Simulation summary

crystal; symmetry; system; functional; remark; result
orthorhombic Mn4Ga3Al; No. 47; -; rev-vdW-DF2; -; "density of states within about 0.2 eV of the Fermi level 0.489 states/eV per atom; spin polarisation near the Fermi level -27.43 %; largest spin moment on one atom 2.348 μB"
monoclinic AuAg7InSn; No. 6; -; PBEsol+D3(BJ); -; density of states within about 0.2 eV of the Fermi level 0.308 states/eV per atom
HfRh3; Pm-3m; -2.4% biaxial strain in the (001) plane; r2SCAN+SOC; -; "density of states within about 0.2 eV of the Fermi level 0.828 states/eV per atom; mean Fermi velocity 4.531 10⁵ m/s; energy relative to the unstrained cell 20.84 meV/atom; mean in-plane stress, positive in tension -9.555 GPa"
cubic LiCaGa2; No. 216; -; GGA-PBEsol; -; "density of states within about 0.2 eV of the Fermi level 0.482 states/eV per atom; mean Fermi velocity 5.719 10⁵ m/s"
hexagonal Fe2PBi; No. 187; -; GGA-PBE; -; "density of states within about 0.2 eV of the Fermi level 1.230 states/eV per atom; mean Fermi velocity 2.012 10⁵ m/s; spin polarisation near the Fermi level -67.14 %; largest spin moment on one atom 1.151 μB"
tetragonal AuAgCu2; No. 123; -; MS2; -; density of states within about 0.2 eV of the Fermi level 0.259 states/eV per atom
orthorhombic MnCoAs; No. 25; -; GGA-PBEsol; -; "density of states within about 0.2 eV of the Fermi level 0.637 states/eV per atom; spin polarisation near the Fermi level -48.22 %; largest spin moment on one atom 2.698 μB"
tetragonal SrCaTa2O6; No. 123; 8 GPa; LDA; doubtful; density of states within about 0.2 eV of the Fermi level 0.219 states/eV per atom
ScBi; Fm-3m; at 16 GPa; r²SCAN; -; "density of states within about 0.2 eV of the Fermi level 0.155 states/eV per atom; mean Fermi velocity 7.580 10⁵ m/s"
La2CoFeO6; P4/mmm; -; GGA-PBE; -; "density of states within about 0.2 eV of the Fermi level 0.522 states/eV per atom; spin polarisation near the Fermi level -64.55 %; largest spin moment on one atom 2.720 μB"
cubic KHgCl3; No. 221; in the KCdCl3 lattice; GGA-PBEsol; -; density of states within about 0.2 eV of the Fermi level 0.092 states/eV per atom
rhombohedral Y2NP; No. 166; -0.8% [1-100] uniaxial strain; GGA-PBEsol; -; "density of states within about 0.2 eV of the Fermi level 0.140 states/eV per atom; energy relative to the unstrained cell 0.576 meV/atom; uniaxial stress, positive in tension -1.234 GPa"
FePt2Ni; P2/m; -; GGA-PBEsol; -; "density of states within about 0.2 eV of the Fermi level 0.954 states/eV per atom; mean Fermi velocity 3.438 10⁵ m/s; spin polarisation near the Fermi level -60.20 %; largest spin moment on one atom 2.980 μB; Drude plasma energy (mean over directions) 6.231 eV; resistivity times mean free path, ρλ (mean over directions) 7.262 10⁻¹⁶ Ω m²"
rocksalt tantalum carbide; -; -; GGA-PBEsol; -; "density of states within about 0.2 eV of the Fermi level 0.313 states/eV per atom; mean Fermi velocity 9.596 10⁵ m/s"
rhombohedral Zr6CN3; No. 146; +2.25% [0001] uniaxial strain; LDA; -; density of states within about 0.2 eV of the Fermi level 0.633 states/eV per atom
rhombohedral TiCo; No. 166; -; GGA-PBE; -; "density of states within about 0.2 eV of the Fermi level 1.007 states/eV per atom; mean Fermi velocity 3.785 10⁵ m/s"
cubic GaHF; No. 216; 12 GPa; AM05; -; "density of states within about 0.2 eV of the Fermi level 0.541 states/eV per atom; mean Fermi velocity 3.098 10⁵ m/s"
aluminum (Al); -; -; GGA-PBEsol; -; "density of states within about 0.2 eV of the Fermi level 0.378 states/eV per atom; mean Fermi velocity 15.03 10⁵ m/s"
rhombohedral VGe2As; No. 160; -; GGA-PBE; -; "density of states within about 0.2 eV of the Fermi level 0.641 states/eV per atom; mean Fermi velocity 2.802 10⁵ m/s"
RhPt2; P-3m1; -; r2SCAN+rVV10; -; "density of states within about 0.2 eV of the Fermi level 1.724 states/eV per atom; mean Fermi velocity 3.859 10⁵ m/s"
Pd3Pb2Se2; R-3m; -; r²SCAN; -; density of states within about 0.2 eV of the Fermi level 0.362 states/eV per atom
rhombohedral Ta5Al2C3; No. 166; 16 GPa; AM05; -; density of states within about 0.2 eV of the Fermi level 0.166 states/eV per atom
orthorhombic PdAuSn8; No. 21; -1.5% (001) biaxial strain; GGA-PBEsol; doubtful; "density of states within about 0.2 eV of the Fermi level 0.436 states/eV per atom; energy relative to the unstrained cell 3.860 meV/atom"
tetragonal tin monophosphide (SnP); No. 107; (001) in-plane biaxial strain of -3%, no out-of-plane cell relaxation; GGA-PBEsol; -; "density of states within about 0.2 eV of the Fermi level 0.233 states/eV per atom; mean Fermi velocity 13.99 10⁵ m/s"